- TiSe2 (Pa-3): TM (remark: doubtful: it includes the strain energy of another functional's geometry) ΔE vs. 1T structure 319.7 meV per atom
- TaTe2 (Pa-3): PET-MAD-S 1.6 (machine-learned potential) (remark: doubtful: it includes the strain energy of another functional's geometry) ΔE vs. 1T structure 374.3 meV per atom
- SiTe2 (Pa-3): TPSS (remark: doubtful: it includes the strain energy of another functional's geometry) ΔE vs. 1T structure 149.6 meV per atom
- PdSe2 (P63/mmc): PET-OMAD-S (machine-learned potential) (remark: doubtful: it includes the strain energy of another functional's geometry) ΔE vs. 1T structure 296.6 meV per atom